DFT results

rubidium tin antimonide RbSn<sub>2</sub>Sb<sub>2</sub> (C2/m) by r2SCAN+rVV10 => energy of formation -0.26 eV per atom
NbTcBe<sub>4</sub> intermetallic (P6<sub>3</sub>mc) by r2SCAN => energy of formation -0.44 eV per atom
hafnium titanium tin oxide HfTi<sub>3</sub>Sn<sub>4</sub>O<sub>12</sub> (I4mm) by HSE06 => energy of formation -2.36 eV per atom
titanium tungsten carbide Ti<sub>3</sub>WC<sub>4</sub> (Pm-3m) by r2SCAN => energy of formation -0.78 eV per atom
Mg2Al2Se5 (P-3m1) by vdW-DF3-opt2 => energy of formation -1.05 eV per atom
Ti7W8 (P42/mnm) by r2SCAN => energy of formation 0.05 eV per atom
PuIn intermetallic (P4/mmm) by r2SCAN => energy of formation -0.43 eV per atom
Mn<sub>3</sub>Pd<sub>7</sub> intermetallic (C2/m) by r2SCAN => energy of formation -0.41 eV per atom
Pb<sub>2</sub>Bi<sub>2</sub>Se<sub>4</sub>S (P-3m1) by HSE06+D3 => energy of formation -0.50 eV per atom
K<sub>2</sub>Cd<sub>3</sub>GeAs<sub>4</sub> (Ibam) by r2SCAN => energy of formation -0.37 eV per atom
LiNi2O4 (Imma) by r2SCANh => energy of formation -1.38 eV per atom
Sn<sub>2</sub>SeS (P2<sub>1</sub>/m) by r2SCAN+rVV10 => energy of formation -0.50 eV per atom
Al<sub>2</sub>TeS<sub>2</sub> (I4<sub>1</sub>md) by r2SCAN+rVV10 => energy of formation -1.02 eV per atom
potassium thallium gadolinium iodide K<sub>2</sub>TlGdI<sub>6</sub> (C2) by r2SCAN+rVV10 => energy of formation -1.44 eV per atom
indium gallium nitride InGaN<sub>2</sub> (I-42d) by HSE06+D3 => energy of formation -0.30 eV per atom
BaSi2O5 (C2/c) by r2SCAN => energy of formation -3.17 eV per atom [experimental value: BaSi2O5 (Pnma): formation enthalpy = -609 kcal/mol (298 K)]